Formula; Space group; Theory; Formation energy [eV atom⁻¹]
monoclinic PtHfSe3Te; Pm; r²SCAN+D3(BJ); -0.85